First-principles data

Task: estimate the hybrid DFT (HSE06) result for a Ni-for-Cr substitution in monoclinic AgCrTiS4 (space group P2/m) (1/4 substitution).
Answer: net spin moment of the cell 10 μB and largest spin moment on one atom 2.914 μB

Task: estimate the r2SCAN+D3(BJ) result for cubic SrIrSi (space group P213).
Answer: density of states within about 0.4 eV of the Fermi level 0.557 states/eV per atom

Task: estimate the DFT-PBEsol result for a neutral H interstitial defect in alpha-PbO2-type MnF2 (24-site supercell, μ_F at the F-rich limit).
Answer: defect formation energy 1.66 eV

Task: estimate the DFT-PBEsol result for a Co-for-Ni substitution in cubic Li2NiIn (space group F-43m) (25% Co-doped).
Answer: density of states within about 0.4 eV of the Fermi level 0.523 states/eV per atom, spin polarisation near the Fermi level -7.43 %, net spin moment of the cell 0.637 μB and largest spin moment on one atom 0.826 μB